Calculated properties

amorphous oxide with a metal composition of In:Ga:Zn = 3:2:1, In atom (bonded to 6 O; 3.65 Å from the defect) (the lower in coupling of 2 such) at interstitial H (charge -1; as H on metal; nearest metals Ga at 1.6 Å, Ga at 2.9 Å, In at 3.0 Å, Zn at 3.5 Å and Ga at 3.5 Å) by LAK on r²SCAN geometries (remark: such values missed their lab check, which had only other elements; a learned potential made the glass; usually not the lowest form at this charge) => ¹¹⁵In nuclear quadrupole coupling constant (C_Q) -113 MHz